Simulation summary

| compound | symmetry | case | functional | average nearest-neighbor distance [angstrom] | W-site bond length averaged over the 16 nearest neighbours [angstrom] |
|---|---|---|---|---|---|
| WRu2 | #227 | on the lattice of NbRu2 | PBE | 2.693 | 3.019 |